Computed values

Compound & Case & Method & Remark & Result \\
\hline
amorphous HfO2 surface bearing 6.7 OH groups per nm² & reaction [C8H17O3P]* + HfCl4 → Cl* + [C8H17O3P]HfCl3* at a full inhibitor layer of octylphosphonic acid (bound by OctPO3H2 + OH* → PC8H17O3* + H* + H2O; 5.0 per nm²), 1.19 nm² of surface per supercell & ωB97M-V//r²SCAN+rVV10 & not checked against measurements; one patch of a glass that a learned potential made; the reference layer relaxed to a lower form; the top may be a constrained point on the way into the layer & transition-state energy relative to the separated reactants 0.86 eV; energy barrier with respect to the adsorbed state 1.27 eV \\
methylated amorphous SiO2 with 2.8 Si-CH3/nm² and 1.4 OH/nm² (model of SiOCH) & reaction O-H* + Ru(tmm)(CO)3 → O-Ru(CO)3(tmm·H)* (Ru(tmm)(CO)3 = tricarbonyl(trimethylenemethane)ruthenium) at a full inhibitor layer of (tert-butyl)(dimethylamino)dimethylsilane (bound by SiMe2(tBu)(NMe2) + H* → SiC6H15* + C2H7N; 0.7 per nm²), cell footprint 1.45 nm², gas pressure set to 10 Pa & transition-state theory on ωB97M-V//r²SCAN+rVV10 & not checked against measurements; one patch of a glass that a learned potential made; the product can fall back, so it assumes a further step that takes 1 s; the slab may have a lower form; with estimated vibrations & base-10 logarithm of the per-site net rate in s⁻¹ at 150 °C, assuming no competing reactions -17.2; base-10 logarithm of the per-site net rate in s⁻¹ at 250 °C, assuming no competing reactions -16.1; base-10 logarithm of the per-site net rate in s⁻¹ at 350 °C, assuming no competing reactions -15.7 \\
bare TiN(100) & reaction Ru(EtCp)2 → C14H17Ru* + H* (by C-H scission, on the surface's metal atoms; Ru(EtCp)2 = bis(ethylcyclopentadienyl)ruthenium) at a full inhibitor layer of 1-octanethiol (bound by OctSH → C8H17S* + ½ H2; 5.6 per nm²), 1.78 nm² cell & rev-vdW-DF2//r²SCAN+rVV10 & not checked against measurements; from a constrained structure, not a true saddle; its electronic state is in doubt & energy barrier with respect to the adsorbed state 7.32 eV \\
Si(110) at 1 ML H coverage (one H on every top-layer Si) & reaction Ge2H6 → GeH2(GeH3)* + H* (opening one of the surface's Si-Si bonds), 1.25 nm² of surface per supercell & HSE06-D3(BJ)//r²SCAN+rVV10 & r2SCAN+rVV10 missed its lab check on barriers; a higher saddle may lie on the way; other bonds change too & energy barrier with respect to the adsorbed state 2.29 eV; transition-state energy relative to the separated reactants 1.92 eV \\